Relaxed structures from a DFT study of the ligand transfer F* + AlCl3 → Cl* + AlFCl2, which hands Cl to a top Li atom (originally bonded to 5 F) on LiF(100)

They can include metastable forms and reference structures, such as a clean host or a free molecule. Learned potentials proposed many of the starting structures, and made any amorphous part.

A slab (AlCl3F75Li75), relaxed in r2SCAN+rVV10 with the first 60 atoms held:
154
Lattice="11.5842 0 0 -5.4514 10.2214 0 0 0 25" pbc="T T F"
F 0 0 6
F 2.726 0.682 6.001
F 5.452 1.363 6.001
F 8.177 2.044 6.001
F -0.681 2.726 6
F 2.045 3.407 6.001
F 4.77 4.088 6
F 7.496 4.77 6
F -1.363 5.451 6
F 1.363 6.133 6.001
F 4.089 6.814 6
F 6.814 7.496 6
F -2.044 8.177 6
F 0.682 8.859 6
F 3.407 9.54 6
Li 7.155 0.34 6.057
Li 9.881 1.022 6.057
Li 1.022 1.703 6.057
Li 3.748 2.385 6.057
Li 6.473 3.066 6.057
Li 9.199 3.748 6.058
Li 0.341 4.429 6.057
Li 3.066 5.111 6.057
Li 5.792 5.792 6.057
Li -3.066 6.473 6.057
Li -0.341 7.155 6.058
Li 2.385 7.836 6.057
Li 5.111 8.518 6.057
Li -3.748 9.199 6.057
Li -1.022 9.881 6.058
Li 0 0 7.998
F 7.155 0.341 8.009
Li 2.725 0.681 7.998
F 9.881 1.022 8.008
Li 5.451 1.363 7.999
F 1.023 1.704 8.008
Li 8.177 2.044 7.998
F 3.748 2.385 8.009
Li -0.682 2.725 7.998
F 6.474 3.067 8.008
Li 2.044 3.407 7.998
F 9.2 3.748 8.008
Li 4.77 4.088 7.998
F 0.341 4.429 8.008
Li 7.495 4.77 7.998
F 3.067 5.111 8.009
Li -1.363 5.451 7.998
F 5.793 5.792 8.008
Li 1.363 6.133 7.998
F -3.066 6.474 8.008
Li 4.088 6.814 7.998
F -0.34 7.155 8.008
Li 6.814 7.495 7.998
F 2.385 7.837 8.009
Li -2.045 8.177 7.998
F 5.111 8.518 8.008
Li 0.681 8.858 7.998
F -3.747 9.199 8.008
Li 3.407 9.54 7.998
F -1.022 9.881 8.008
Li 7.158 0.343 10
F 2.723 0.683 9.987
Li 9.877 1.021 10
F 5.453 1.365 9.992
Li 1.022 1.704 9.992
F 8.178 2.042 9.991
Li 3.75 2.383 9.996
F -0.679 2.724 9.989
Li 6.475 3.063 9.997
F 2.05 3.416 9.994
Li 9.204 3.745 9.994
F 4.769 4.098 9.996
Li 0.339 4.43 9.997
F 7.492 4.772 9.996
Li 3.06 5.102 9.986
F -1.361 5.451 9.99
Li 5.804 5.787 9.987
F 1.372 6.137 9.999
Li -3.064 6.475 9.997
F 4.088 6.816 9.976
Li -0.343 7.153 9.998
F 6.805 7.493 9.999
Li 2.373 7.846 9.99
F -2.046 8.175 9.99
Li 5.116 8.531 9.989
F 0.686 8.856 9.997
Li -3.745 9.198 9.998
F 3.409 9.53 10.001
Li -1.026 9.883 9.995
F 6.129 10.214 9.996
Li 4.086 6.826 11.856
Li 0.007 0.01 11.986
F 7.156 0.338 11.979
Li 2.723 0.682 11.99
F 9.881 1.017 11.978
Li 5.451 1.364 11.992
F 1.026 1.71 11.962
Li 8.181 2.038 11.994
F 3.746 2.392 11.973
Li -0.68 2.723 11.993
F 6.478 3.071 11.975
Li 2.038 3.397 11.983
F 9.205 3.745 11.971
Li 4.772 4.088 11.994
F 0.347 4.428 11.973
Li 7.511 4.76 11.985
F 3.088 5.144 12.011
Li -1.358 5.45 11.99
F 5.761 5.809 12.01
Li 1.365 6.136 12.006
F -3.068 6.466 11.973
F -0.34 7.155 11.975
Li 6.811 7.496 12.005
F 2.413 7.819 12.023
Li -2.048 8.177 11.991
F 5.093 8.488 12.024
Li 0.667 8.867 11.986
F -3.752 9.196 11.974
Li 3.409 9.532 12.024
F -1.032 9.887 11.964
F 0.032 0.044 13.941
Li 1.028 1.706 13.938
Li 3.758 2.368 13.946
Li 6.478 3.048 13.947
Li 9.208 3.742 13.942
F 4.766 4.112 13.944
Li 0.323 4.427 13.942
Li -3.05 6.477 13.941
F 0.63 8.885 13.941
Li -1.034 9.887 13.936
Li 7.15 0.355 13.956
F 2.736 0.68 13.975
Li 9.878 1.04 13.957
F 5.451 1.376 13.977
F 8.179 2.038 13.98
F -0.685 2.733 13.978
F 2.036 3.383 13.977
F 7.521 4.75 13.977
Li 3.004 4.984 13.967
F -1.358 5.454 13.978
Li 5.911 5.708 13.968
F 1.384 6.116 13.954
Li -0.362 7.152 13.953
F 6.802 7.467 13.956
Li 2.22 7.916 14.032
F -2.056 8.172 13.977
Li 5.215 8.665 14.032
Li -3.728 9.202 13.954
F 3.41 9.522 13.986
F 4.081 6.839 14.577
Al 4.028 7.061 16.334
Cl 2.043 7.719 16.693
Cl 5.457 8.589 16.689
Cl 4.518 5.148 17.073

A slab (ClF74Li75), relaxed in r2SCAN+rVV10 with the first 60 atoms held:
150
Lattice="11.5842 0 0 -5.4514 10.2214 0 0 0 25" pbc="T T F"
F 0 0 6
F 2.726 0.682 6.001
F 5.452 1.363 6.001
F 8.177 2.044 6.001
F -0.681 2.726 6
F 2.045 3.407 6.001
F 4.77 4.088 6
F 7.496 4.77 6
F -1.363 5.451 6
F 1.363 6.133 6.001
F 4.089 6.814 6
F 6.814 7.496 6
F -2.044 8.177 6
F 0.682 8.859 6
F 3.407 9.54 6
Li 7.155 0.34 6.057
Li 9.881 1.022 6.057
Li 1.022 1.703 6.057
Li 3.748 2.385 6.057
Li 6.473 3.066 6.057
Li 9.199 3.748 6.058
Li 0.341 4.429 6.057
Li 3.066 5.111 6.057
Li 5.792 5.792 6.057
Li -3.066 6.473 6.057
Li -0.341 7.155 6.058
Li 2.385 7.836 6.057
Li 5.111 8.518 6.057
Li -3.748 9.199 6.057
Li -1.022 9.881 6.058
Li 0 0 7.998
F 7.155 0.341 8.009
Li 2.725 0.681 7.998
F 9.881 1.022 8.008
Li 5.451 1.363 7.999
F 1.023 1.704 8.008
Li 8.177 2.044 7.998
F 3.748 2.385 8.009
Li -0.682 2.725 7.998
F 6.474 3.067 8.008
Li 2.044 3.407 7.998
F 9.2 3.748 8.008
Li 4.77 4.088 7.998
F 0.341 4.429 8.008
Li 7.495 4.77 7.998
F 3.067 5.111 8.009
Li -1.363 5.451 7.998
F 5.793 5.792 8.008
Li 1.363 6.133 7.998
F -3.066 6.474 8.008
Li 4.088 6.814 7.998
F -0.34 7.155 8.008
Li 6.814 7.495 7.998
F 2.385 7.837 8.009
Li -2.045 8.177 7.998
F 5.111 8.518 8.008
Li 0.681 8.858 7.998
F -3.747 9.199 8.008
Li 3.407 9.54 7.998
F -1.022 9.881 8.008
Li 7.152 0.34 9.995
F 2.73 0.688 9.997
Li 9.883 1.021 9.989
F 5.449 1.373 10.002
Li 1.023 1.703 9.996
F 8.171 2.049 9.994
Li 3.743 2.377 9.997
F -0.678 2.726 9.984
Li 6.481 3.062 9.996
F 2.055 3.409 10.005
Li 9.2 3.75 9.991
F 4.771 4.088 9.993
Li 0.343 4.427 9.994
F 7.485 4.768 10.001
Li 3.06 5.114 9.996
F -1.363 5.452 9.984
Li 5.798 5.8 9.995
F 1.37 6.127 9.994
Li -3.065 6.473 9.995
F 4.092 6.804 10
Li -0.341 7.157 9.991
F 6.811 7.489 9.997
Li 2.387 7.837 9.995
F -2.046 8.178 9.985
Li 5.11 8.518 9.995
F 0.681 8.86 9.987
Li -3.747 9.2 9.994
F 3.409 9.539 9.986
Li -1.021 9.881 9.996
F -5.449 10.22 9.986
Li 4.771 4.088 11.9
Li 0 -0.001 11.984
F 7.16 0.341 11.964
Li 2.723 0.675 11.993
F 9.882 1.021 11.962
Li 5.451 1.362 12.017
F 1.022 1.695 11.969
Li 8.184 2.042 11.985
F 3.762 2.407 12.031
Li -0.682 2.724 11.978
F 6.449 3.081 12.03
Li 2.045 3.405 12.018
F 9.202 3.744 11.962
F 0.339 4.434 11.964
Li 7.497 4.771 12.017
F 3.093 5.095 12.03
Li -1.36 5.454 11.978
F 5.78 5.77 12.031
Li 1.36 6.135 11.986
F -3.064 6.481 11.967
Li 4.091 6.815 12.016
F -0.339 7.156 11.962
Li 6.819 7.502 11.991
F 2.381 7.836 11.964
Li -2.043 8.177 11.984
F 5.118 8.522 11.968
Li 0.682 8.858 11.98
F -3.747 9.199 11.971
Li 3.408 9.542 11.978
F -1.027 9.876 11.968
Li 7.156 0.319 13.924
Li 9.875 1.025 13.925
Li 0.986 1.703 13.927
Li 9.222 3.762 13.922
Li 0.321 4.416 13.923
Li -3.03 6.474 13.925
Li -0.335 7.152 13.924
Li 2.389 7.861 13.924
Li 5.095 8.549 13.927
Li -3.748 9.199 13.935
Li -1.005 9.849 13.927
F 11.572 0.007 13.98
F 2.707 0.647 13.992
F 5.466 1.294 13.959
F 8.202 2.031 13.985
Li 3.674 2.259 14.025
F -0.699 2.724 13.969
Li 6.593 2.995 14.021
F 1.978 3.386 13.96
F 7.564 4.789 13.958
Li 2.948 5.181 14.02
F -1.343 5.453 13.971
Li 5.868 5.917 14.021
F 1.342 6.147 13.984
F 4.076 6.883 13.958
F 6.835 7.528 13.991
F -2.031 8.169 13.977
F 0.69 8.841 13.972
F 3.401 9.557 13.971
Cl 4.771 4.089 15.061

A slab (AlCl3F75Li75), relaxed in r2SCAN+rVV10 with the first 60 atoms held:
154
Lattice="11.5842 0 0 -5.4514 10.2214 0 0 0 25" pbc="T T F"
F 0 0 6
F 2.726 0.682 6.001
F 5.452 1.363 6.001
F 8.177 2.044 6.001
F -0.681 2.726 6
F 2.045 3.407 6.001
F 4.77 4.088 6
F 7.496 4.77 6
F -1.363 5.451 6
F 1.363 6.133 6.001
F 4.089 6.814 6
F 6.814 7.496 6
F -2.044 8.177 6
F 0.682 8.859 6
F 3.407 9.54 6
Li 7.155 0.34 6.057
Li 9.881 1.022 6.057
Li 1.022 1.703 6.057
Li 3.748 2.385 6.057
Li 6.473 3.066 6.057
Li 9.199 3.748 6.058
Li 0.341 4.429 6.057
Li 3.066 5.111 6.057
Li 5.792 5.792 6.057
Li -3.066 6.473 6.057
Li -0.341 7.155 6.058
Li 2.385 7.836 6.057
Li 5.111 8.518 6.057
Li -3.748 9.199 6.057
Li -1.022 9.881 6.058
Li 0 0 7.998
F 7.155 0.341 8.009
Li 2.725 0.681 7.998
F 9.881 1.022 8.008
Li 5.451 1.363 7.999
F 1.023 1.704 8.008
Li 8.177 2.044 7.998
F 3.748 2.385 8.009
Li -0.682 2.725 7.998
F 6.474 3.067 8.008
Li 2.044 3.407 7.998
F 9.2 3.748 8.008
Li 4.77 4.088 7.998
F 0.341 4.429 8.008
Li 7.495 4.77 7.998
F 3.067 5.111 8.009
Li -1.363 5.451 7.998
F 5.793 5.792 8.008
Li 1.363 6.133 7.998
F -3.066 6.474 8.008
Li 4.088 6.814 7.998
F -0.34 7.155 8.008
Li 6.814 7.495 7.998
F 2.385 7.837 8.009
Li -2.045 8.177 7.998
F 5.111 8.518 8.008
Li 0.681 8.858 7.998
F -3.747 9.199 8.008
Li 3.407 9.54 7.998
F -1.022 9.881 8.008
Li 7.153 0.338 9.999
F 2.732 0.68 9.999
Li 9.877 1.025 9.989
F 5.444 1.365 10.003
Li 1.022 1.708 9.995
F 8.17 2.049 9.99
Li 3.743 2.379 9.998
F -0.681 2.727 9.983
Li 6.482 3.062 9.994
F 2.054 3.407 9.997
Li 9.201 3.751 9.998
F 4.774 4.087 9.986
Li 0.339 4.426 9.999
F 7.491 4.776 10.002
Li 3.065 5.112 9.996
F -1.365 5.461 9.994
Li 5.795 5.8 9.998
F 1.367 6.131 9.999
Li -3.07 6.463 9.993
F 4.093 6.806 9.997
Li -0.33 7.149 9.993
F 6.818 7.491 10
Li 2.387 7.84 9.999
F -2.046 8.177 9.977
Li 5.106 8.517 9.995
F 0.671 8.857 9.993
Li -3.756 9.204 9.988
F 3.406 9.539 9.983
Li -1.014 9.888 9.993
F -5.446 10.218 9.986
Li 4.777 4.085 11.9
Li -2.032 8.171 11.873
Li 11.567 0.011 11.969
F 7.155 0.341 11.961
Li 2.724 0.679 11.996
F 9.876 1.025 11.956
Li 5.457 1.373 12.008
F 1.015 1.692 11.96
Li 8.178 2.044 11.989
F 3.761 2.401 12.021
Li -0.687 2.732 11.979
F 6.452 3.08 12.005
Li 2.046 3.405 12.012
F 9.199 3.749 11.961
F 0.339 4.433 11.963
Li 7.488 4.76 12.01
F 3.107 5.087 12.011
Li -1.359 5.463 12.008
F 5.785 5.773 12.02
Li 1.372 6.128 11.983
F -3.05 6.511 12.009
Li 4.092 6.814 12.013
F -0.363 7.169 12.007
Li 6.815 7.498 11.996
F 2.381 7.837 11.963
F 5.118 8.53 11.96
Li 0.673 8.851 12.009
F -3.723 9.185 11.994
Li 3.4 9.543 11.978
F -1.048 9.85 12.008
Li 7.166 0.323 13.938
Li 9.867 1.031 13.931
F 5.488 1.338 13.935
Li 0.979 1.719 13.928
F 1.98 3.372 13.947
Li 9.22 3.747 13.939
Li 0.328 4.401 13.943
F 7.535 4.75 13.935
F 1.407 6.107 13.929
F 4.091 6.889 13.947
Li 2.405 7.861 13.943
Li 5.076 8.55 13.928
Li -3.869 9.271 13.936
F 11.551 0.02 13.967
F 2.695 0.641 13.954
F 8.205 2.028 13.976
Li 3.649 2.278 14.049
F -0.7 2.727 13.963
Li 6.59 2.997 14.033
Li 2.977 5.163 14.016
F -1.364 5.46 13.958
Li -3.124 6.353 13.991
F 6.836 7.543 13.952
F 0.673 8.855 13.959
F 3.398 9.556 13.963
Li -0.943 9.992 13.998
Li 5.839 5.932 14.05
Li -0.149 7.04 14.074
F -2.068 8.19 14.442
Cl 4.766 4.092 15.056
F -0.292 7.122 16.029
Al -1.717 7.984 16.168
Cl -1.432 9.956 16.849
Cl -3.327 6.819 16.863

A slab (AlCl3F75Li75), relaxed in r2SCAN+rVV10 with the first 60 atoms held:
154
Lattice="11.5842 0 0 -5.4514 10.2214 0 0 0 25" pbc="T T F"
F 0 0 6
F 2.726 0.682 6.001
F 5.452 1.363 6.001
F 8.177 2.044 6.001
F -0.681 2.726 6
F 2.045 3.407 6.001
F 4.77 4.088 6
F 7.496 4.77 6
F -1.363 5.451 6
F 1.363 6.133 6.001
F 4.089 6.814 6
F 6.814 7.496 6
F -2.044 8.177 6
F 0.682 8.859 6
F 3.407 9.54 6
Li 7.155 0.34 6.057
Li 9.881 1.022 6.057
Li 1.022 1.703 6.057
Li 3.748 2.385 6.057
Li 6.473 3.066 6.057
Li 9.199 3.748 6.058
Li 0.341 4.429 6.057
Li 3.066 5.111 6.057
Li 5.792 5.792 6.057
Li -3.066 6.473 6.057
Li -0.341 7.155 6.058
Li 2.385 7.836 6.057
Li 5.111 8.518 6.057
Li -3.748 9.199 6.057
Li -1.022 9.881 6.058
Li 0 0 7.998
F 7.155 0.341 8.009
Li 2.725 0.681 7.998
F 9.881 1.022 8.008
Li 5.451 1.363 7.999
F 1.023 1.704 8.008
Li 8.177 2.044 7.998
F 3.748 2.385 8.009
Li -0.682 2.725 7.998
F 6.474 3.067 8.008
Li 2.044 3.407 7.998
F 9.2 3.748 8.008
Li 4.77 4.088 7.998
F 0.341 4.429 8.008
Li 7.495 4.77 7.998
F 3.067 5.111 8.009
Li -1.363 5.451 7.998
F 5.793 5.792 8.008
Li 1.363 6.133 7.998
F -3.066 6.474 8.008
Li 4.088 6.814 7.998
F -0.34 7.155 8.008
Li 6.814 7.495 7.998
F 2.385 7.837 8.009
Li -2.045 8.177 7.998
F 5.111 8.518 8.008
Li 0.681 8.858 7.998
F -3.747 9.199 8.008
Li 3.407 9.54 7.998
F -1.022 9.881 8.008
F -0.001 0.001 9.978
Li 7.151 0.34 10
F 2.731 0.69 9.993
Li 9.881 1.022 9.989
F 5.451 1.372 10
Li 1.023 1.702 9.995
F 8.172 2.047 9.992
Li 3.745 2.375 9.998
F -0.675 2.733 9.989
Li 6.485 3.06 9.997
F 2.053 3.417 10.003
Li 9.198 3.752 10
F 4.766 4.091 9.993
Li 0.334 4.42 9.992
F 7.488 4.767 9.999
Li 3.068 5.11 9.984
F -1.355 5.455 9.994
Li 5.8 5.8 9.998
F 1.369 6.13 9.982
Li -3.066 6.469 10
F 4.085 6.802 10.003
Li -0.354 7.163 9.991
F 6.809 7.487 9.993
Li 2.391 7.847 9.992
F -2.043 8.176 9.989
Li 5.113 8.518 9.995
F 0.682 8.851 9.994
Li -3.751 9.201 9.992
F 3.404 9.532 9.989
Li -1.018 9.883 10
Li 4.781 4.082 11.896
Li 1.345 6.144 11.874
Li -0.002 0.001 11.979
F 7.164 0.336 11.965
Li 2.722 0.676 11.992
F 9.883 1.021 11.95
Li 5.454 1.357 12.017
F 1.021 1.701 11.961
Li 8.185 2.04 11.992
F 3.766 2.415 12.023
Li -0.687 2.715 11.978
F 6.453 3.079 12.023
Li 2.039 3.4 12.014
F 9.208 3.743 11.964
F 0.361 4.459 12.002
Li 7.502 4.772 12.019
F 3.061 5.114 12.049
Li -1.352 5.457 12.01
F 5.774 5.762 12.023
F -3.065 6.479 11.966
Li 4.093 6.823 12.014
F -0.319 7.142 12.007
Li 6.817 7.502 11.993
F 2.369 7.805 12.001
Li -2.059 8.186 11.975
F 5.112 8.521 11.96
Li 0.683 8.846 12.01
F -3.76 9.207 11.951
Li 3.414 9.55 11.977
F -1.027 9.877 11.966
Li 7.152 0.329 13.942
Li 9.882 1.022 13.934
Li 1.002 1.681 13.941
F 1.991 3.395 13.928
Li 9.208 3.757 13.943
Li -3.051 6.473 13.947
F 4.074 6.868 13.928
F -2.102 8.212 13.921
Li 5.121 8.548 13.94
Li -3.761 9.207 13.932
Li -1.015 9.869 13.948
F -0.001 0.001 13.964
F 2.703 0.662 13.978
F 5.465 1.291 13.951
F 8.198 2.032 13.977
Li 3.678 2.258 14.035
F -0.709 2.684 13.952
Li 6.596 2.993 14.023
Li 0.265 4.268 14.009
F 7.566 4.792 13.951
Li 3.045 5.123 13.995
F -1.323 5.44 13.958
Li 5.87 5.915 14.035
F 6.821 7.526 13.977
Li 2.493 7.98 14.012
F 0.711 8.828 13.957
F 3.431 9.585 13.952
Li -0.529 7.269 14.061
F 1.397 6.111 14.463
Cl 4.789 4.077 15.061
F -0.411 7.197 16.011
Al 1.016 6.341 16.183
Cl 0.714 4.379 16.882
Cl 2.605 7.532 16.88
